Simulation summary

With r2SCAN+rVV10, we obtain for trigonal PtAu2 (space group P-3m1, No. 164) a density of 19.87 g/cm³, an energy above competing phases of 11 meV/atom, a cohesive energy of 4.57 eV/atom and a states at Fermi level of 0.40 per eV per atom.

Calculations on trigonal K4Zr5O12 (space group P-3m1, No. 164) with HSE06 yield a calculated least direct gap of 4.74 eV, a calculated band gap with spin-orbit coupling of 4.74 eV, a density of 4.36 g/cm³ and an energy above competing phases of -21 meV/atom.